DFT results

Q: What does DFT-r2SCAN give for a Mo atom (bonded to 1 O at 2.22 Å, 10 Mo at 2.66 to 3.30 Å and 1 Si at 2.97 Å; in the electrode's outer plane) in a stack of amorphous SiO2 capacitor with Mo(110) electrodes and 1.8 excess O atoms per nm² (remark: one small model of the interface; the stack has a lower, rebuilt form)?
A: The Bader charge of Mo (ground state) is 0.31 e.

Q: What does DFT-r2SCAN give for a defect pair of C at the S position and N at the S position in 2H-molybdenum disulphide (P63/mmc, No. 194) (2H polytype, at the measured lattice, charge -1)?
A: The Bader charge of Mo (mean over 3 atoms 1.9 Å from the defect's centre) is 1.43 e and the Bader charge of S (mean over 11 atoms 3.5 Å from the defect's centre) is -0.66 e.

Task: estimate the DFT-r2SCAN result for vacancy-assisted Mo migration in TiSi2 (titanium disilicide) (Fddd, No. 70) (on Ti's site, paired with a vacancy of Ti, axes a < b < c).
Answer: Bader charge of Mo (at the transition state) 0.17 e, magnetic moment of Mo (at the transition state) 0.22 μB, relaxation volume (at the transition state) 3.8 Å³ and shortest Mo-Si distance (at the transition state) 2.35 Å

Task: estimate the r2SCAN on r2SCAN+rVV10 geometries result for a surface Mo atom (bonded to O, H and 10 Mo, and to N of the adsorbate; 1.1 Å below the adsorbate-free surface's top heavy atom) beside the adsorbed product of the step N2H4 → NHNH2* + H* (N2H4 dissociates at a bond to H) on Mo(110), with half a layer of O in threefold hollows (2×1) (coverage 0.89 per nm²) (remark: the product may have lower forms).
Answer: Bader charge of Mo (ground state) 0.73 e and Bader charge of Mo (with the core hole, counting its charge) 0.27 e

Q: What does DFT-r2SCAN give for a Mo substitutional in Ta (tantalum metal) (Im-3m, No. 229)?
A: The Bader charge of Mo is -0.65 e, the magnetic moment of Mo is 0.0 μB, the relaxation volume is -2.8 Å³ and the shortest Mo-Ta distance is 2.80 Å.

Q: What does DFT-r2SCAN give for Mo interstitial in a-W4N (relaxed from the largest voids, mean over sites) (remark: a learned potential made the glass)?
A: The Bader charge of Mo (at rest) is 0.50 e, the Bader volume of Mo (at rest) is 13.9 Å³, the magnetic moment of Mo (at rest) is 0.0 μB and the distance from Mo to its nearest atom (at rest) is 2.07 Å.

Task: estimate the DFT-r2SCAN result for migration of the Mo interstitial in WC (tungsten carbide) (P-6m2, No. 187).
Answer: Bader charge of Mo (at the transition state) 0.24 e, magnetic moment of Mo (at the transition state) 0.0 μB, relaxation volume (at the transition state) 23.9 Å³, shortest Mo-C distance (at the transition state) 1.90 Å and shortest Mo-W distance (at the transition state) 2.35 Å

Q: What does r2SCAN on r2SCAN+rVV10 geometries give for a Mo atom (bonded to 2 O and 2 Cl, and to As of the surface) of intact adsorbed MoO2Cl2 on bare GaAs (110) substrate (coverage 0.74 per nm²) (remark: less sure, as electrons probably drifted into a level that the hole pulls down)?
A: The Bader charge of Mo (with the core hole, counting its charge) is 1.88 e and the adsorbate's gain of Bader electrons with the core hole (which overstates the charge transfer) is 0.88.

Task: estimate the r2SCAN+rVV10 result for isolated Mo atom on defective free-standing ML InSe (one V_Se, upper face) (where it lands from above).
Answer: Bader charge of Mo 0.45 e, Hirshfeld moment of Mo 3.48 μB, net spin moment 4 μB, shortest Mo-Se distance 2.73 Å and shortest Mo-In distance 2.74 Å

Task: estimate the DFT-r2SCAN result for an extra Mo atom in amorphous Ni55W45 (relaxed from the largest voids, mean over sites) (remark: a learned potential made the glass).
Answer: Bader charge of Mo (at rest) 0.34 e, Bader volume of Mo (at rest) 14.4 Å³, magnetic moment of Mo (at rest) 0.0 μB and distance from Mo to its nearest atom (at rest) 2.50 Å

Task: estimate the DFT-r2SCAN result for Mo interstitial in a-W2C (relaxed from the largest voids, mean over sites) (remark: a learned potential made the glass).
Answer: Bader charge of Mo (at rest) 0.71 e, Bader volume of Mo (at rest) 13.5 Å³, magnetic moment of Mo (at rest) 0.0 μB and distance from Mo to its nearest atom (at rest) 2.08 Å

Task: estimate the DFT-r2SCAN result for migration of the Mo interstitial in Ta2C (tantalum hemicarbide) (P-3m1, No. 164).
Answer: Bader charge of Mo (in the lowest state) -1.17 e, magnetic moment of Mo (in the lowest state) 0.0 μB, relaxation volume (in the lowest state) 22.7 Å³, shortest Mo-C distance (in the lowest state) 2.41 Å and shortest Mo-Ta distance (in the lowest state) 2.42 Å

Q: What does rev-vdW-DF2 give for Mo adatom on a free-standing 1H-TaS2 monolayer with a V_S2 column vacancy (top and bottom S of the same column missing) (where it lands)?
A: The Bader charge of Mo is 0.14 e, the Hirshfeld moment of Mo is 0.25 μB, the net spin moment is 0.57 μB, the shortest Mo-S distance is 2.43 Å and the shortest Mo-Ta distance is 2.50 Å.

Task: estimate the r2SCAN on r2SCAN+rVV10 geometries result for a Mo atom (in Cl3MoO; bonded to O and 3 Cl, and to 3 Al of the surface) of the adsorbed product of the step MoOCl4 → MoOCl3* + Cl* on clean Al(111) (coverage 0.91 per nm²) (remark: the product may have lower forms).
Answer: Bader charge of Mo (ground state) 0.89 e, Bader charge of Mo (with the core hole, counting its charge) 0.63 e and adsorbate's gain of Bader electrons with the core hole (which overstates the charge transfer) 1.05

Task: estimate the r2SCAN+rVV10 result for single Mo atom on freestanding pristine monolayer PtSe2 in the 1T phase (where it lands).
Answer: Bader charge of Mo 0.69 e, shortest Mo-Se distance 2.62 Å and shortest Mo-Pt distance 2.94 Å

Q: What does DFT-r2SCAN give for an extra Mo atom in amorphous Ta50Si20N30 (relaxed from the largest voids, mean over sites) (remark: a learned potential made the glass)?
A: The Bader charge of Mo (at the easiest hop's saddle) is 0.21 e, the Bader volume of Mo (at the easiest hop's saddle) is 16.4 Å³, the magnetic moment of Mo (at the easiest hop's saddle) is 0.0 μB and the distance from Mo to its nearest atom (at the easiest hop's saddle) is 2.19 Å.

Q: What does r2SCAN+rVV10 give for one Mo atom on free-standing pristine monolayer h-BN, at 2% biaxial tension (where it lands)?
A: The Bader charge of Mo is 0.07 e, the Hirshfeld moment of Mo is 5.68 μB, the net spin moment is 6 μB, the shortest Mo-N distance is 2.96 Å and the shortest Mo-B distance is 3.28 Å.

Task: estimate the DFT-r2SCAN result for Mo at the W position in WSi2 (tungsten disilicide) (I4/mmm, No. 139).
Answer: Bader charge of Mo 0.18 e, magnetic moment of Mo 0.0 μB, relaxation volume -0.1 Å³, shortest Mo-Si distance 2.61 Å and shortest Mo-W distance 3.21 Å

Q: What does DFT-r2SCAN give for vacancy-assisted Mo migration in NiAl (nickel monoaluminide) (Pm-3m, No. 221) (on Al's site, paired with a vacancy of Al)?
A: The Bader charge of Mo (in the lowest state) is 0.56 e, the magnetic moment of Mo (in the lowest state) is 0.0 μB, the relaxation volume (in the lowest state) is -2.2 Å³, the shortest Mo-Ni distance (in the lowest state) is 2.45 Å and the shortest Mo-Al distance (in the lowest state) is 2.89 Å.

Task: estimate the r2SCAN+rVV10 result for Mo adatom on a free-standing 1H-MoS2 monolayer with a V_S2 column vacancy (top and bottom S of the same column missing) (where it lands).
Answer: Bader charge of Mo 0.54 e, Hirshfeld moment of Mo 1.70 μB, net spin moment 2 μB and shortest Mo-Mo distance 2.56 Å

Task: estimate the r2SCAN on r2SCAN+rVV10 geometries result for a Mo atom (bonded to 6 C) of gaseous hexacarbonylmolybdenum (Mo(CO)6) (isolated molecule).
Answer: Bader charge of Mo (ground state) 1.39 e and Bader charge of Mo (with the core hole, counting its charge) 1.11 e

Task: estimate the r2SCAN on r2SCAN+rVV10 geometries result for a Mo atom (in ClMoO2; bonded to 2 O and Cl, and to O of the surface) of the adsorbed product of the step O-H* + MoO2Cl2 → O-MoO2Cl* + HCl on (111) facet of Y2O3 in the bixbyite structure, hydroxylated to 3.1 bridging OH per nm² (coverage 0.52 per nm²) (remark: the product may have lower forms).
Answer: Bader charge of Mo (ground state) 2.55 e

Q: What does DFT-r2SCAN give for an extra Mo atom in amorphous Nb2O5 (charge 0, mean over cells' lowest sites) (remark: a learned potential made the glass)?
A: The Bader charge of Mo is 1.52 e and the net spin moment is 0 μB.

Task: estimate the DFT-r2SCAN result for amorphous Ta4N with one Ta atom replaced by Mo (mean over sites) (remark: a learned potential made the glass).
Answer: Bader charge of Mo -0.23 e, Bader volume of Mo 17.9 Å³, magnetic moment of Mo 0.0 μB and distance from Mo to its nearest atom 2.16 Å